Task: estimate the DFT (PBEsol) result for Al₂AsP (space group Pmc2₁, no. 26).
Answer: unit-cell edge length a 3.935 Å, lattice constant b 6.813 Å, cell length c 6.460 Å, ρ_calc 3.066 g/cm3, mean distance to the closest neighbouring atom 2.391 Å and mean nearest-neighbour (NN) distance of aluminum for a coordination number of 4 2.414 Å

Task: estimate the DFT-LDA result for AlAs₆GaIn₄ (space group Cm, no. 8) (remark: doubtful: it includes the strain energy of another functional's geometry).
Answer: formation energy from the elements -0.26 eV per atom

Task: estimate the DFT (PBEsol) result for BaPSe₃ (space group P2₁/c, no. 14) (remark: doubtful: it includes the strain energy of another functional's geometry).
Answer: formation energy from the elements -1.01 eV per atom

Q: What does DFT-LDA give for a sheet of BiSbTe3 (space group R3m) (2 layers) (remark: doubtful)?
A: The E_vac − E_CBM is 4.68 eV.

Q: What does HSE06@PBE give for Al₂As₆GaIn₃ (space group Pm, no. 6)?
A: The theoretical E_gap is 0.99 eV.

Task: estimate the DFT (PBE) result for Ca₄Sb₂Se (space group P6̄m2, no. 187) (remark: doubtful: it includes the strain energy of another functional's geometry).
Answer: formation energy from the elements -1.17 eV per atom

Task: estimate the DFT (PBE) result for a (112̄0)-oriented surface of CuInO₂ (space group R3m, no. 160) (3.5 Å slab).
Answer: E_vac − E_CBM 4.35 eV

Task: estimate the DFT (PBEsol) result for a (010) film of PtSi (about 7 Å thick, with Pd for the outermost Pt).
Answer: workfunction 4.81 eV